DFT results

r2SCAN+rVV10 run on triclinic VAg2CsSeS3 (P1) finished: net magnetization = 0.0 μB/atom
r2SCAN meta-GGA run on orthorhombic titanium monoboride (Cmmm) finished: net magnetization = 0.0 μB/atom
r2SCAN+rVV10 run on cubic WBe3N4 (P-43m) finished: net magnetization = 0.0 μB/atom
r2SCAN meta-GGA run on tetragonal RhNiAs (P4/nmm) finished: net magnetization = 0.0 μB/atom